Task: estimate the r²SCAN+rVV10 result for ZnS (110) [F-43m]/AgI (110) [F-43m].
Answer: separation work 0.282 J/m^2, shortest nearest-neighbor distance across the interface 2.53 Å and potential step due to the interface dipole 0.0388 eV

Q: What does r²SCAN+rVV10 give for Im-3m Ta(100) on P42/mnm ZnF2(100)?
A: The shortest nearest-neighbor distance across the interface is 2.05 Å and the potential step due to the interface dipole is -2.28 eV.

Q: What does r²SCAN+rVV10 give for Ta2C (0001) [P-3m1]/MoP (0001) [P-6m2], coincidence cell 4?
A: The separation work is 6.34 J/m^2, the shortest nearest-neighbor distance across the interface is 2.55 Å and the contact potential difference V_CPD is -0.708 eV.

Q: What does r²SCAN+rVV10 give for Mg (10-10) [P6_3/mmc]/W (100) [Pm-3n], coincidence cell 4?
A: The separation work is 3.16 J/m^2, the shortest nearest-neighbor distance across the interface is 2.75 Å and the contact potential difference V_CPD is -0.592 eV.